Relaxed structures from a DFT study of the reaction Al(CH3)3* → Al(CH3)2* + CH3* on Al/Ni-terminated NiAl(110) precovered with 3.0 (EtCp) per nm²

They can include metastable forms and reference structures, such as a clean host or a free molecule. Learned potentials proposed many of the starting structures, and made any amorphous part.

A slab (Al56C35H45Ni56), relaxed in rev-vdW-DF2 with the first 56 atoms held:
192
Lattice="14.112 0 0 -4.704 11.6418 0 0 0 27.5" pbc="T T F"
Ni 0 0 6
Ni 7.056 0 6
Al 4.704 0.832 6
Al 11.76 0.832 6
Ni 2.352 1.663 6
Ni 9.408 1.663 6
Al 0 2.495 6
Al 7.056 2.495 6
Ni 4.704 3.326 6
Ni 11.76 3.326 6
Al 2.352 4.158 6
Al 9.408 4.158 6
Ni 0 4.989 6
Ni 7.056 4.989 6
Al -2.352 5.821 6
Al 4.704 5.821 6
Ni 2.352 6.652 6
Ni 9.408 6.652 6
Al 0 7.484 6
Al 7.056 7.484 6
Ni -2.352 8.316 6
Ni 4.704 8.316 6
Al 2.352 9.147 6
Al 9.408 9.147 6
Ni 0 9.979 6
Ni 7.056 9.979 6
Al -2.352 10.81 6
Al 4.704 10.81 6
Ni 3.528 0 8.037
Ni 10.584 0 8.037
Al 1.176 0.832 8.037
Al 8.232 0.832 8.037
Ni 5.88 1.663 8.037
Ni 12.936 1.663 8.037
Al 3.528 2.495 8.037
Al 10.584 2.495 8.037
Ni 1.176 3.326 8.037
Ni 8.232 3.326 8.037
Al -1.176 4.158 8.037
Al 5.88 4.158 8.037
Ni 3.528 4.989 8.037
Ni 10.584 4.989 8.037
Al 1.176 5.821 8.037
Al 8.232 5.821 8.037
Ni -1.176 6.652 8.037
Ni 5.88 6.652 8.037
Al 3.528 7.484 8.037
Al 10.584 7.484 8.037
Ni 1.176 8.316 8.037
Ni 8.232 8.316 8.037
Al -1.176 9.147 8.037
Al 5.88 9.147 8.037
Ni -3.528 9.979 8.037
Ni 3.528 9.979 8.037
Al 1.176 10.81 8.037
Al 8.232 10.81 8.037
Al 4.699 0.821 10.011
Al 11.754 0.841 10.028
Ni 2.34 1.677 10.04
Ni 11.767 3.326 9.989
Al -2.35 5.825 10.014
Al 4.672 5.798 10.049
Al -0.005 7.503 10.038
Ni 4.744 8.298 10.033
Al 2.363 9.142 10.018
Al 4.694 10.822 10.035
Ni -4.692 11.631 10.023
Ni 9.394 1.692 10.074
Al 0.008 2.502 10.067
Al 7.074 2.505 10.053
Ni 4.712 3.337 10.081
Al 2.346 4.152 10.145
Al 9.404 4.17 10.059
Ni 0.024 4.993 10.118
Ni 7.07 4.995 10.067
Ni 2.332 6.623 10.062
Ni 9.411 6.681 10.147
Al 7.073 7.497 10.052
Ni -2.383 8.314 10.114
Al 9.398 9.147 10.113
Ni 0.016 9.999 10.078
Ni 7.032 9.975 10.062
Al -2.362 10.784 10.081
Ni 2.329 11.617 10.08
Ni 3.58 0.01 11.943
Ni 10.544 0.022 11.937
Ni 5.868 1.62 11.895
Ni 10.625 5.014 11.924
Ni 5.861 6.618 11.892
Ni -1.2 6.667 11.926
Ni 1.215 8.38 11.93
Ni 3.515 9.97 11.927
Ni 12.928 1.64 11.959
Ni 8.298 3.267 12.035
Al 1.18 0.801 12.076
Al 3.566 2.423 12.099
Al 10.66 2.49 12.14
Ni 1.07 3.292 12.143
Al -1.241 4.162 12.117
Ni 3.669 4.91 12.148
Al 3.532 7.502 12.07
Ni 8.122 8.354 12.059
Ni -3.537 9.944 12.111
Al 8.183 10.872 12.061
Al 8.215 0.788 12.18
Al 5.978 4.143 12.196
Al 8.226 5.826 12.203
Al 1.136 5.925 12.189
Al -1.117 9.141 12.192
Al 10.613 7.456 12.338
Al 5.812 9.189 12.271
Al 1.179 10.858 12.573
H 8.502 3.05 13.814
H 8.088 8.193 13.908
C 3.254 3.689 14.016
C 7.854 3.973 13.952
C 1.906 3.089 14.082
C 3.103 5.123 14.118
C 7.213 8.88 14.059
C 0.97 4.162 14.191
C 1.682 5.44 14.247
C -3.406 9.383 14.229
H 9.884 10.102 14.244
H 9.511 5.399 14.416
H 5.703 7.236 14.386
H 1.735 2.09 14.486
H 4.113 3.176 14.451
C 8.448 5.171 14.509
H 3.88 10.851 14.501
H 6.023 2.878 14.57
C 6.573 3.821 14.6
H -0.049 4.04 14.563
H 3.866 5.757 14.569
C 10.53 7.991 14.621
C 5.998 8.264 14.604
C -2.084 9.745 14.636
H -1.681 10.75 14.55
H 1.499 9.669 14.717
C 1.618 10.761 14.699
H 8.173 10.844 14.713
H 9.561 7.524 14.785
C 7.367 10.116 14.809
C 2.963 11.328 14.847
H 0.208 6.818 14.941
H 1.834 7.467 14.906
H 11.679 5.433 15.182
C 1.251 6.562 15.161
C -2.406 7.565 15.289
C -1.489 8.639 15.271
C 7.57 5.669 15.493
C 0.774 11.59 15.545
H 9.661 1.398 15.574
C 6.435 4.837 15.574
C 5.474 9.082 15.605
C 7.609 0.803 15.674
H -0.488 8.633 15.697
C 6.317 10.231 15.704
H -0.286 11.436 15.732
C -2.231 6.224 15.933
C 6.242 0.955 16.096
H 8.557 2.692 16.076
H 7.743 6.547 16.117
H 3.811 7.855 16.118
C 8.765 1.613 16.183
H -1.187 6.093 16.246
H 6.165 11.067 16.386
H 4.589 4.194 16.454
C 4.315 8.759 16.498
H 3.565 9.568 16.458
C 5.381 4.935 16.638
H 4.897 5.926 16.606
C 1.433 6.221 16.647
H 5.876 1.738 16.762
H 0.845 5.333 16.928
H 2.487 6.006 16.881
H 9.914 6.105 16.898
C 10.977 6.016 17.158
H 1.111 7.06 17.285
H 11.132 5.014 17.587
C 9.058 1.331 17.665
H 9.273 0.265 17.834
H 11.199 6.762 17.935
H 9.919 1.92 18.016
C 5.964 4.722 18.044
H 5.481 7.742 18.049
C 4.736 8.547 17.959
H 6.436 3.732 18.127
H 8.191 1.592 18.291
H 6.734 5.475 18.271
H 5.189 9.461 18.373
H 3.869 8.287 18.584
H 5.178 4.797 18.81
